PW91 run on ZnSiO₃ (C2/m), -0.75% uniaxial deformation along [010] finished: mean electron effective mass = 0.31 m_e
PBE run on HfSSe, 2D form, uniaxially strained by +3.2% along a shortest lattice vector, transverse dimensions unchanged (remark: doubtful) finished: mean electron effective mass = 0.38 m_e
RPBE run on La2Zr2O7 (Fd-3m), +4.5% uniaxial strain along [001], other dimensions held (remark: doubtful) finished: mean electron effective mass = 2.61 m_e
LDA run on Al₃In₂As₅ (R3m) finished: mean electron effective mass = 0.05 m_e